DFT results

monoclinic GaHg2CuTe3S (space group Cm), under biaxial strain of +2.4% in the (001) plane by hybrid DFT (HSE06) -> volume 29.3 Å³ per atom
monoclinic PbZr2GeS6Se2 (space group Cm) by r2SCAN+rVV10 -> volume 23.7 Å³ per atom
half-Heusler BiMgCu, at p = 3 GPa by HSE03 -> volume 20.8 Å³ per atom
monoclinic AlSc3GeO8 (space group Cm) by MACE-MPA-0+D3(BJ) (machine-learned potential) -> volume 11.3 Å³ per atom